compound, symmetry, case, functional, remark, result
monoclinic Cd2Zn2Se3Te, Pm, strained +2.25% in shear between [001] and [010], GGA-PBEsol, -, energy relative to the unstrained structure 0.776 meV atom⁻¹; shear stress 0.416 GPa
trigonal MgCa2F6, P-31m, "+3% strain along the [0001] axis, no transverse cell relaxation", r²SCAN, -, energy relative to the unstrained structure 3.236 meV atom⁻¹; tension-positive uniaxial stress 2.532 GPa
rhombohedral GeBi2Te4, R-3m, uniaxial strain ε = -1.5% along [0001], rVV10, -, energy relative to the unstrained structure 0.812 meV atom⁻¹; tension-positive uniaxial stress -0.515 GPa
tetragonal NaCuC2, P4/mmm, uniaxial strain ε = -0.5% along [100], GGA-PBEsol, -, energy relative to the unstrained structure 0.049 meV atom⁻¹; tension-positive uniaxial stress -0.186 GPa
trigonal GaAl2PAs2, P3m1, (0001)-plane biaxial strain: -1.2%, PET-OMat-S (machine-learned potential), -, energy relative to the unstrained structure 3.391 meV atom⁻¹; average of the two in-plane principal stresses (tension taken as positive) -2.004 GPa
zinc blende ZnS, F-43m, uniaxial strain ε = +3% along [110], PET-MAD-S 1.6 (machine-learned potential), -, energy relative to the unstrained structure 4.589 meV atom⁻¹; tension-positive uniaxial stress 2.602 GPa
rhombohedral Sr2PtAl, R3m, uniaxial strain ε = +2% along [11-20], r²SCAN, doubtful, energy relative to the unstrained structure 1.457 meV atom⁻¹
trigonal CsCdTlCl6, P312, (0001)-plane biaxial strain: +0.75%, r²SCAN, -, energy relative to the unstrained structure 0.370 meV atom⁻¹; average of the two in-plane principal stresses (tension taken as positive) 0.226 GPa
monoclinic KRbLaYTe4, P2/m, (001)-plane biaxial strain: +1.6%, SOGGA, -, energy relative to the unstrained structure 2.927 meV atom⁻¹; average of the two in-plane principal stresses (tension taken as positive) 0.806 GPa
monoclinic C2BiO3, C2/m, (100)-plane biaxial strain: -1.6%, rVV10, -, energy relative to the unstrained structure 3.024 meV atom⁻¹; average of the two in-plane principal stresses (tension taken as positive) -2.178 GPa
Ge3S5Se, Cm, +3% biaxial strain in the (001) plane, rVV10, -, energy relative to the unstrained structure 7.617 meV atom⁻¹; average of the two in-plane principal stresses (tension taken as positive) 1.780 GPa
GaAl2P3, I-4m2, -2% biaxial strain in the (001) plane, GFN1-xTB (tight binding), -, energy relative to the unstrained structure 5.811 meV atom⁻¹; average of the two in-plane principal stresses (tension taken as positive) -2.210 GPa
tetragonal NaZnAsO4, I-4, uniaxial strain ε = +1% along [100], r²SCAN, -, energy relative to the unstrained structure 0.144 meV atom⁻¹; tension-positive uniaxial stress 0.328 GPa
AgCuIn2Se4, I-4, +1.5% shear strain between [001] and [100], PET-OMAD-S (machine-learned potential), -, energy relative to the unstrained structure 0.401 meV atom⁻¹; shear stress 0.343 GPa
half-Heusler ZrIrSb, -, (001)-plane biaxial strain: -2.4%, GGA-PBEsol, -, energy relative to the unstrained structure 21.17 meV atom⁻¹; average of the two in-plane principal stresses (tension taken as positive) -6.771 GPa
ScRhZn4, F-43m, +2.4% uniaxial strain along [001], r²SCAN, -, energy relative to the unstrained structure 5.387 meV atom⁻¹; tension-positive uniaxial stress 4.948 GPa
trigonal Al2Tl2SSe3, P3m1, "(0001) plane strained biaxially by -3%, remaining dimensions unchanged", r²SCAN+SOC, -, energy relative to the unstrained structure 19.50 meV atom⁻¹; average of the two in-plane principal stresses (tension taken as positive) -4.828 GPa
rhombohedral Ca2AsPS6, R3, (0001)-plane biaxial strain: +1%, DFT-LDA, -, energy relative to the unstrained structure 1.344 meV atom⁻¹; average of the two in-plane principal stresses (tension taken as positive) 0.931 GPa
Sr4NiPtCu2P4, Imm2, +1% biaxial strain in the (001) plane, HSE, -, energy relative to the unstrained structure 1.881 meV atom⁻¹; average of the two in-plane principal stresses (tension taken as positive) 1.452 GPa
monoclinic Pb2SSe, C2/m, (001)-plane biaxial strain: -3%, HSE12s, -, energy relative to the unstrained structure 17.80 meV atom⁻¹; average of the two in-plane principal stresses (tension taken as positive) -3.554 GPa
trigonal Mg2CdZn3O6, P3m1, (10-10)-plane biaxial strain: -1.6%, r²SCAN, -, energy relative to the unstrained structure 5.274 meV atom⁻¹; average of the two in-plane principal stresses (tension taken as positive) -5.346 GPa
cubic BN, F-43m, strained +4.5% in shear between [110] and [001], CHGNet 0.3.0+D3(BJ) (machine-learned potential), -, energy relative to the unstrained structure 9.622 meV atom⁻¹; shear stress 11.98 GPa
tetragonal Li2CdSnS4, I-42m, (001)-plane biaxial strain: +1.5%, r²SCAN, -, energy relative to the unstrained structure 1.737 meV atom⁻¹; average of the two in-plane principal stresses (tension taken as positive) 0.804 GPa
trigonal Pt3CuAl2, P3m1, "(0001) plane strained biaxially by +3.6%, remaining dimensions unchanged", EAM (force field), doubtful: it relaxed to a cell whose proportions differ from the given one's by over 8%, energy relative to the unstrained structure 42.96 meV atom⁻¹; average of the two in-plane principal stresses (tension taken as positive) 11.11 GPa